Calculated properties

r2SCAN+U gives BFeO4Pb (Pnma) an elastic constant (C11) of 64.4 GPa, an elastic constant (C12) of 41.9 GPa, an elastic constant (C13) of 68.8 GPa, an elastic constant (C22) of 201 GPa, an elastic constant (C23) of 78.8 GPa and an elastic constant (C33) of 115 GPa.

r2SCAN meta-GGA predicts that WIrP (Pnma) has an elastic constant (C44) of 128 GPa, an elastic constant (C55) of 123 GPa and an elastic constant (C66) of 184 GPa.

r2SCAN+rVV10 gives Sr2GeSb2 (P21/c) an elastic constant (C11) of 69.8 GPa, an elastic constant (C12) of 24.5 GPa, an elastic constant (C13) of 15.3 GPa, an elastic constant (C22) of 60.4 GPa, an elastic constant (C23) of 17.8 GPa and an elastic constant (C33) of 82.0 GPa.

r2SCAN meta-GGA predicts that AuLa2Mg4Ni (Amm2) has an elastic constant (C44) of 25.0 GPa, an elastic constant (C55) of 30.4 GPa and an elastic constant (C66) of 47.1 GPa.

r2SCAN+rVV10 predicts that Cs2Pd3Se4 (Fmmm) has an elastic constant (C11) of 57.3 GPa, an elastic constant (C12) of 25.8 GPa, an elastic constant (C13) of 12.8 GPa, an elastic constant (C22) of 61.4 GPa, an elastic constant (C23) of 16.7 GPa and an elastic constant (C33) of 26.6 GPa.

r2SCAN meta-GGA predicts that PtSrZn2 (Pnma) has an elastic constant (C44) of 32.0 GPa, an elastic constant (C55) of 21.6 GPa and an elastic constant (C66) of 37.5 GPa.

r2SCAN meta-GGA predicts that D019 MoCo3 (P63/mmc) has an elastic constant (C11) of 410 GPa, an elastic constant (C12) of 174 GPa, an elastic constant (C13) of 118 GPa, an elastic constant (C33) of 435 GPa and an elastic constant (C44) of 106 GPa.

r2SCAN meta-GGA gives SiTa2V3 (R-3m) an elastic constant (C11) of 283 GPa, an elastic constant (C12) of 150 GPa, an elastic constant (C13) of 157 GPa, an elastic constant (C33) of 392 GPa, an elastic constant (C44) of 107 GPa and an elastic constant (C14) of 12.2 GPa.

r2SCAN meta-GGA gives Cl6Hg6P4Sn (P2_13) an elastic constant (C11) of 82.0 GPa, an elastic constant (C12) of 28.1 GPa and an elastic constant (C44) of 14.4 GPa.

r2SCAN meta-GGA gives Co2Ni13 (P-1) an elastic constant (C44) of 96.3 GPa, an elastic constant (C55) of 123 GPa, an elastic constant (C66) of 93.6 GPa, an elastic constant (C14) of -0.3 GPa, an elastic constant (C15) of 3.7 GPa and an elastic constant (C16) of -41.1 GPa.

r2SCAN meta-GGA predicts that La2MgTiO6 (P21/c) has an elastic constant (C11) of 302 GPa, an elastic constant (C12) of 103 GPa, an elastic constant (C13) of 117 GPa, an elastic constant (C22) of 238 GPa, an elastic constant (C23) of 91.1 GPa and an elastic constant (C33) of 271 GPa.

r2SCAN meta-GGA predicts that SrMg4Ir (Pmma) has an elastic constant (C11) of 58.9 GPa, an elastic constant (C12) of 33.8 GPa, an elastic constant (C13) of 24.5 GPa, an elastic constant (C22) of 80.2 GPa, an elastic constant (C23) of 27.6 GPa and an elastic constant (C33) of 60.8 GPa.